First-principles data

Calculations on ordered PbSe$_{0.25}$S$_{0.75}$ in R$\bar{3}$m with r2SCAN+rVV10 yield a magnetic moment of 0.00 μB per atom. With HSE06, we obtain for KPdSe$_{3}$Ta in Cmcm a calculated E$_{g}$ of 0.00 eV. Calculations on hexagonal elpasolite Cs$_{2}$F$_{6}$GaNa with HSE06 yield a calculated E$_{g}$ of 8.62 eV. Calculations on Ba$_{2}$EuO$_{3}$ in P$\bar{3}$m1 with r2SCAN+rVV10 yield a formation energy per atom of -2.90 eV atom⁻¹.